DFT results

When antipolar orthorhombic (Pbca) HfO2 with Zr on 50% of the cation sites, with the dopants filling adjacent cation planes in turn, normal to the polar phase's a axis (stress-free, Hf16Zr16O64 cell) is calculated with HSE06 on r2SCAN+rVV10 geometries (remark: not checked against measurements), the energy relative to the polar Pca21 phase is -10.6 meV per formula unit.

When t-ZrO2 (P42/nmc) (at its own relaxed lattice constants) is calculated with r2SCAN+rVV10 (remark: this method missed its lab check), the energy relative to the polar Pca21 phase is 26.8 meV per formula unit.

We ran DFT (PBEsol) on P42/nmc-phase Hf0.25Zr0.75O2 with 3.12% O-site vacancies left uncompensated (no applied stress, one SQS realization with cell contents Zr24Hf8O62) (remark: the same calculation in r2SCAN+rVV10 missed its lab check) and found that its energy relative to the polar Pca21 phase is 31.7 meV per formula unit.

When non-polar orthorhombic (Pbcn) HfO2 with Mo on 6.25% of the cation sites and compensating vacancies on 3.12% of the cation sites (stress-free, one quasi-random Hf29Mo2O64 cell) is calculated with r2SCAN+rVV10 (remark: not checked against measurements), the energy relative to the polar Pca21 phase is 46.7 meV per formula unit.

We ran DFT (r2SCAN) on P21/c HfO2 with 25% of the cations replaced by Zr (no applied stress, one SQS realization with cell contents Hf24Zr8O64) (remark: not checked against measurements) and found that its energy relative to the polar Pca21 phase is -58.7 meV per formula unit.

When antipolar orthorhombic Hf0.5Zr0.5O2 (space group Pbca) in which lanthanum and germanium substitute for 12.5% and 6.25% of the cations, respectively, and 3.12% of the oxygen sites are left empty to compensate (no applied stress, one SQS realization with cell contents Hf13Zr13La4Ge2O62) is calculated with DFT (LDA) (remark: not checked against measurements), the energy relative to the polar Pca21 phase is -2.3 meV per formula unit.

When P21/c ZrO2 with 3.12% of the cations replaced by Te (no applied stress, one SQS realization with cell contents Zr31TeO64) is calculated with r2SCAN+rVV10 (remark: not checked against measurements), the energy relative to the polar Pca21 phase is -35.0 meV per formula unit.

We ran r2SCAN+rVV10 on the non-polar Pbcn phase of HfO2 with 9.38% of the cations replaced by Cd and 4.69% of the O sites vacant for charge compensation (no applied stress, one SQS realization with cell contents Hf29Cd3O61) (remark: not checked against measurements) and found that its energy relative to the polar Pca21 phase is 161.1 meV per formula unit.

When antipolar Hf0.5Zr0.5O2 (orthorhombic, Pbca, No. 61) with site occupancies of 6.25% Sc (cation) and 3.12% F (anion) (no applied stress, one SQS realization with cell contents Hf15Zr15Sc2O62F2) is calculated with DFT (PBEsol) (remark: not checked against measurements), the energy relative to the polar Pca21 phase is -12.7 meV per formula unit.

When monoclinic (P21/c) ZrO2 with N on 3.12% of the anion sites and compensating vacancies on 1.56% of the O sites (stress-free, Zr32O61N2 cell) is calculated with DFT (r2SCAN) (remark: not checked against measurements), the energy relative to the polar Pca21 phase is -56.6 meV per formula unit.

When P21/c ZrO2 with 9.38% of the cations replaced by Ce (no applied stress, one SQS realization with cell contents Zr29Ce3O64) is calculated with DFT (LDA) (remark: not checked against measurements), the energy relative to the polar Pca21 phase is -17.9 meV per formula unit.

We ran r2SCAN+rVV10 on Sr-doped antipolar orthorhombic Pbca Hf0.5Zr0.5O2 with 3.12% Sr on the cation sites and 1.56% charge-compensating O vacancies on the O sites (no applied stress, one SQS realization with cell contents Zr16Hf15SrO63) (remark: not checked against measurements) and found that its energy relative to the polar Pca21 phase is -16.1 meV per formula unit.

When P42/nmc tetragonal ZrO2 containing 12.5% yttrium and 6.25% molybdenum on the metal sites (no applied stress, one SQS realization with cell contents Zr26Y4Mo2O64) is calculated with HSE06 on r2SCAN+rVV10 geometries (remark: the same calculation in r2SCAN+rVV10 missed its lab check), the energy relative to the polar Pca21 phase is -29.5 meV per formula unit.

When monoclinic HfO2 (P21/c) alloyed with La and Mo at 6.25% and 3.12% of the metal sites, respectively (no applied stress, one SQS realization with cell contents Hf29La2MoO64) is calculated with HSE06 on r2SCAN+rVV10 geometries (remark: not checked against measurements), the energy relative to the polar Pca21 phase is -46.2 meV per formula unit.

When antipolar orthorhombic (Pbca) HfO2 with Zr on 25% of the cation sites, with the dopants filling adjacent cation planes in turn, normal to the polar phase's c axis (Hf24Zr8O64 cell at its equilibrium lattice parameters) is calculated with HSE06 on r2SCAN+rVV10 geometries (remark: not checked against measurements), the energy relative to the polar Pca21 phase is -11.9 meV per formula unit.

When non-polar orthorhombic (Pbcn) HfO2 with Al on 6.25% of the cation sites and compensating vacancies on 1.56% of the O sites, with the dopants filling adjacent cation planes in turn, normal to the polar phase's b axis (Hf30Al2O63 cell at its equilibrium lattice parameters) is calculated with r2SCAN+rVV10 (remark: not checked against measurements), the energy relative to the polar Pca21 phase is 45.6 meV per formula unit.

We ran r2SCAN+rVV10 on P42/nmc tetragonal HfO2, Al on 12.5% of cation sites, compensating O vacancies on 3.12% of O sites (no applied stress, one SQS realization with cell contents Hf28Al4O62) (remark: this method missed its lab check; a more distorted form of the stress-free polar phase is lower; the tetragonal cell is distorted, and is tetragonal only on average) and found that its energy relative to the polar Pca21 phase is -47.4 meV per formula unit.

When HfO2, antipolar o-phase (Pbca), Sc on 6.25% of cation sites, 1.56% of O sites vacant for charge compensation and another 3.12% of O sites vacant without compensation (no applied stress, one SQS realization with cell contents Hf30Sc2O61) is calculated with r2SCAN+rVV10 (remark: not checked against measurements), the energy relative to the polar Pca21 phase is -15.4 meV per formula unit.

When non-polar orthorhombic (Pbcn) ZrO2 with Sc on 6.25% of the cation sites and Ta on 6.25% of the cation sites (stress-free, one quasi-random Zr28Sc2Ta2O64 cell) is calculated with DFT (r2SCAN) (remark: not checked against measurements), the energy relative to the polar Pca21 phase is 51.9 meV per formula unit.

We ran DFT (PBEsol) on Ti-doped orthorhombic Pbcn HfO2 with 6.25% of cation sites doped (no applied stress, one SQS realization with cell contents Hf30Ti2O64) (remark: not checked against measurements) and found that its energy relative to the polar Pca21 phase is 43.7 meV per formula unit.

We ran HSE06 on r2SCAN+rVV10 geometries on Pbca HfO2 doped with 3.12% Si on the cation sublattice plus 3.12% uncompensated vacancies on the O sublattice (no applied stress, one SQS realization with cell contents Hf31SiO62) (remark: not checked against measurements) and found that its energy relative to the polar Pca21 phase is -23.3 meV per formula unit.

We ran DFT (r2SCAN) on antipolar orthorhombic Hf0.5Zr0.5O2 (space group Pbca) in which yttrium and gallium substitute for 3.12% and 3.12% of the cations, respectively, and 1.56% of the oxygen sites are left empty to compensate (no applied stress, one SQS realization with cell contents Hf15Zr15YGaO63) (remark: not checked against measurements) and found that its energy relative to the polar Pca21 phase is -10.7 meV per formula unit.

When P42/nmc tetragonal ZrO2 containing 3.12% gallium and 3.12% niobium on the metal sites (no applied stress, one SQS realization with cell contents Zr30GaNbO64) is calculated with DFT (PBEsol) (remark: the same calculation in r2SCAN+rVV10 missed its lab check), the energy relative to the polar Pca21 phase is 10.3 meV per formula unit.

When non-polar orthorhombic (Pbcn) HfO2 with Al on 3.12% of the cation sites, Gd on 3.12% of the cation sites and compensating vacancies on 1.56% of the O sites (stress-free, one quasi-random Hf30AlGdO63 cell) is calculated with HSE06 on r2SCAN+rVV10 geometries (remark: not checked against measurements), the energy relative to the polar Pca21 phase is 4.9 meV per formula unit.

When Nd-doped antipolar orthorhombic Pbca ZrO2 with 6.25% Nd on the cation sites and 1.56% charge-compensating O vacancies on the O sites (no applied stress, one SQS realization with cell contents Zr30Nd2O63) is calculated with DFT (LDA) (remark: not checked against measurements), the energy relative to the polar Pca21 phase is -7.1 meV per formula unit.

When P42/nmc tetragonal HfO2 containing 3.12% scandium and 3.12% niobium on the metal sites (no applied stress, one SQS realization with cell contents Hf30ScNbO64) is calculated with DFT (LDA) (remark: the same calculation in r2SCAN+rVV10 missed its lab check), the energy relative to the polar Pca21 phase is 64.4 meV per formula unit.

When Ce-substituted Hf0.5Zr0.5O2 with the tetragonal P42/nmc structure and an Ce cation fraction of 6.25% (no applied stress, one SQS realization with cell contents Hf15Zr15Ce2O64) is calculated with r2SCAN+rVV10 (remark: this method missed its lab check), the energy relative to the polar Pca21 phase is 42.0 meV per formula unit.

When Hf0.5Zr0.5O2:Ca (6.25 cat%) in the monoclinic P21/c phase with compensating V_O on 3.12% of sites (no applied stress, one SQS realization with cell contents Hf15Zr15Ca2O62) is calculated with r2SCAN+rVV10 (remark: not checked against measurements), the energy relative to the polar Pca21 phase is -25.1 meV per formula unit.

We ran DFT (r2SCAN) on vacancy-compensated Pbcn-HfO2 containing 6.25 at.% Y and 6.25 at.% Sc on a cation basis with 3.12% of its O sites empty (no applied stress, one SQS realization with cell contents Hf28Y2Sc2O62) (remark: not checked against measurements) and found that its energy relative to the polar Pca21 phase is 61.2 meV per formula unit.

When tetragonal (P42/nmc) ZrO2 with uncompensated vacancies on 3.12% of the O sites (stress-free, Zr32O62 cell) is calculated with DFT (LDA) (remark: the same calculation in r2SCAN+rVV10 missed its lab check), the energy relative to the polar Pca21 phase is 3.5 meV per formula unit.

When P42/nmc HfO2 containing 3.12 cation% La, 3.12 cation% Sc and compensating vacancies on 1.56% of O sites (no applied stress, one SQS realization with cell contents Hf30LaScO63) is calculated with DFT (r2SCAN) (remark: the same calculation in r2SCAN+rVV10 missed its lab check; the tetragonal cell is distorted, and is tetragonal only on average), the energy relative to the polar Pca21 phase is 33.4 meV per formula unit.

We ran DFT (LDA) on Be-doped antipolar orthorhombic Pbca ZrO2 with 3.12% Be on the cation sites and 1.56% charge-compensating O vacancies on the O sites (no applied stress, one SQS realization with cell contents Zr31BeO63) (remark: not checked against measurements) and found that its energy relative to the polar Pca21 phase is -13.3 meV per formula unit.